| crystal | space group | theory | remark | mean electron effective mass [electron masses] |
|---|---|---|---|---|
| HgMg3Se4 | P-43m | HSE06 hybrid DFT | - | 0.17 |
| As1 Ba1 Na1 | F-43m | vdW-DF-C09 | - | 0.20 |
| Cd1 Mg2 S2 Se2 Zn1 | C2 | r2SCAN+D3(BJ) | - | 0.20 |
| Ba1 Cd2 F8 Sr1 | Cm | DFT (PBEsol) | - | 0.57 |
| Au1 F4 Li1 | I4/mcm | DFT (PBEsol) | doubtful | 1.71 |
| ScNaSSe | R3m | r2SCAN meta-GGA | - | 0.97 |
| Cd3 Mg1 S2 Te2 | Fmm2 | AM05 | - | 0.12 |
| Lu1 O3 Sb1 | R3m | r2SCAN meta-GGA | - | 0.65 |